| Compound | Space group | Case | Method | Result |
|---|---|---|---|---|
| NbN | Pm3̄m | on the lattice of NbO | optB88-vdW | density of states within about 0.2 eV of the Fermi level 0.829 states/eV per atom |
| CaCuAl | P-62m | - | DFT-PBEsol | density of states within about 0.2 eV of the Fermi level 0.540 states/eV per atom; shear modulus (Hill average) 34.92 GPa; Young's modulus (Hill average) 88.21 GPa; elastic constant C11 101.2 GPa; elastic constant C12 37.16 GPa; elastic constant C13 45.60 GPa |